DFT results

DFT-r2SCAN run on underdense amorphous InGaZnO4 of density 4.75 g/cm³, O atom (bonded to 1 In and 2 Zn; 3.65 Å from the defect) at interstitial H (charge -1; as H on metal; nearest metals In at 1.8 Å, Ga at 2.8 Å, In at 3.1 Å, In at 3.1 Å and Zn at 3.2 Å) (remark: such values missed their lab check; a learned potential made the glass; usually not the lowest form at this charge) finished: electric quadrupole coupling constant C_Q of the O-17 nucleus = 5.65 MHz, ηQ = 0.51
LAK on r2SCAN geometries run on gallium zinc oxide (amorphous, 5 Ga per 1 Zn), O atom (bonded to 2 Ga and 1 Zn; 3.64 Å from the defect) at an O vacancy (charge 0; the missing O was bonded to 2 Ga and 1 Zn; nearest metals Ga at 1.6 Å, Ga at 1.8 Å, Zn at 2.5 Å, Ga at 3.0 Å and Ga at 3.3 Å) (remark: such values missed their lab check; a learned potential made the glass) finished: electric quadrupole coupling constant C_Q of the O-17 nucleus = 5.09 MHz
LAK on r2SCAN geometries run on amorphous In-Ga-Zn-O (In:Ga:Zn = 5:1:3), O atom (bonded to 3 In; 3.38 Å from the defect) at an O vacancy (charge +2; the missing O was bonded to 3 In; nearest metals In at 2.3 Å, In at 2.6 Å, In at 2.6 Å, Zn at 2.9 Å and In at 2.9 Å) (remark: such values missed their lab check; a learned potential made the glass) finished: electric quadrupole coupling constant C_Q of the O-17 nucleus = 3.45 MHz
HSE06 on r2SCAN geometries run on Ga2O3 in the amorphous state, O atom (bonded to 3 Ga; 3.39 Å from the defect) (the higher in coupling of 2 such) at an O vacancy (charge 0; the missing O was bonded to 3 Ga; nearest metals Ga at 1.7 Å, Ga at 1.9 Å, Ga at 3.1 Å, Ga at 3.2 Å and Ga at 3.7 Å) (remark: such values missed their lab check; a learned potential made the glass; includes a lasting rearrangement of the glass) finished: electric quadrupole coupling constant C_Q of the O-17 nucleus = 6.31 MHz
DFT-r2SCAN run on amorphous In-Ga-Zn-O (In:Ga:Zn = 3:1:2), O atom (bonded to 1 In and 3 Zn at 1.95 to 2.39 Å), pristine structure from quench run 1 (remark: such values missed their lab check; a learned potential made the glass; the sign means little, as η is near 1) finished: electric quadrupole coupling constant C_Q of the O-17 nucleus = 3.02 MHz, ηQ = 0.95
LAK on r2SCAN geometries run on indium zinc oxide (amorphous, 1 In per 3 Zn), O atom (bonded to 1 In and 3 Zn; 3.66 Å from the defect) at an O vacancy holding one H (charge +1; as H on metal; the missing O was bonded to 1 In and 3 Zn; nearest metals Zn at 2.0 Å, Zn at 2.0 Å, In at 2.4 Å, Zn at 2.4 Å and Zn at 3.2 Å) (remark: such values missed their lab check; a learned potential made the glass; the sign means little, as η is near 1) finished: electric quadrupole coupling constant C_Q of the O-17 nucleus = -1.40 MHz
HSE06 on r2SCAN geometries run on amorphous In-Ga-Zn oxide (In:Ga:Zn = 1:1:4), O atom (bonded to 1 In, 1 Ga and 1 Zn; 3.01 Å from the defect) at an O vacancy (charge +2; the missing O was bonded to 1 In, 1 Ga and 1 Zn; nearest metals In at 2.2 Å, Zn at 2.3 Å, Ga at 2.8 Å, Zn at 3.1 Å and Zn at 3.4 Å) (remark: such values missed their lab check; a learned potential made the glass) finished: electric quadrupole coupling constant C_Q of the O-17 nucleus = 4.30 MHz
HSE06 on r2SCAN geometries run on amorphous In-Ga-Zn-O (In:Ga:Zn = 1:1:2), O atom (bonded to 4 Zn; 2.63 Å from the defect) at an O vacancy holding one H (charge -1; as H on metal; the missing O was bonded to 1 In, 1 Ga and 2 Zn; nearest metals Zn at 2.0 Å, Ga at 2.0 Å, In at 2.1 Å, Zn at 2.3 Å and Zn at 3.4 Å) (remark: such values missed their lab check; a learned potential made the glass; it may ionize in a larger cell; metals trap two of the electrons, and in HSE06 such forms are almost never as stable as charge +1) finished: electric quadrupole coupling constant C_Q of the O-17 nucleus = 3.72 MHz
LAK on r2SCAN geometries run on amorphous In-Zn oxide (In:Zn = 1:2), O atom (neighbours Zn at 1.86 Å (which has 3 O), Zn at 1.90 Å (4 O), Zn at 1.94 Å (4 O); 3.28 Å from the defect) at an O vacancy (charge 0; the missing O was bonded to 1 In and 3 Zn; nearest metals In at 1.3 Å, Zn at 1.7 Å, Zn at 2.4 Å, Zn at 2.6 Å and Zn at 3.5 Å) (remark: such values missed their lab check; a learned potential made the glass) finished: electric quadrupole coupling constant C_Q of the O-17 nucleus = 4.93 MHz, ηQ = 0.60
HSE06 on r2SCAN geometries run on amorphous In-Ga-Zn-O (In:Ga:Zn = 2:1:1), O atom (bonded to 2 In, 1 Ga and 1 Zn; 2.89 Å from the defect) at an O vacancy holding one H (charge -1; as H on metal; the missing O was bonded to 3 In and 1 Zn; nearest metals Zn at 1.9 Å, In at 2.2 Å, In at 2.2 Å, In at 2.8 Å and Zn at 3.5 Å) (remark: such values missed their lab check; a learned potential made the glass; it may ionize in a larger cell; metals trap two of the electrons, and in HSE06 such forms are almost never as stable as charge +1) finished: electric quadrupole coupling constant C_Q of the O-17 nucleus = -2.30 MHz
HSE06 on r2SCAN geometries run on amorphous In-Ga-Zn-O (In:Ga:Zn = 1:2:1), O atom (bonded to 1 In and 3 Zn; 3.43 Å from the defect) at an O vacancy (charge +2; the missing O was bonded to 2 Ga and 1 Zn; nearest metals Zn at 2.2 Å, Ga at 2.3 Å, Ga at 2.3 Å, Ga at 3.0 Å and Ga at 3.2 Å) (remark: such values missed their lab check; a learned potential made the glass) finished: electric quadrupole coupling constant C_Q of the O-17 nucleus = 1.58 MHz
DFT-r2SCAN run on amorphous In-Ga-Zn-O (In:Ga:Zn = 1:3:6), O atom (bonded to 2 Ga and 1 Zn; 3.11 Å from the defect) at an O vacancy holding one H (charge -1; as H on metal; the missing O was bonded to 2 Ga and 1 Zn; nearest metals Ga at 1.8 Å, Zn at 2.0 Å, Ga at 2.4 Å, Zn at 2.5 Å and Zn at 3.1 Å) (remark: such values missed their lab check; a learned potential made the glass; it may ionize in a larger cell; metals trap two of the electrons, and in HSE06 such forms are almost never as stable as charge +1) finished: electric quadrupole coupling constant C_Q of the O-17 nucleus = 5.11 MHz, ηQ = 0.36
LAK on r2SCAN geometries run on amorphous In-Ga-Zn oxide (In:Ga:Zn = 1:3:2), O atom (neighbours Ga at 1.83 Å (which has 3 O), Ga at 1.94 Å (4 O), Zn at 2.07 Å (4 O); 1.97 Å from the defect) at an O vacancy holding one H (charge +1; as H on metal; the missing O was bonded to 3 Ga; nearest metals Ga at 1.7 Å, Ga at 1.9 Å, Ga at 2.0 Å, Zn at 3.5 Å and Zn at 3.5 Å) (remark: such values missed their lab check; a learned potential made the glass) finished: electric quadrupole coupling constant C_Q of the O-17 nucleus = 6.04 MHz, ηQ = 0.30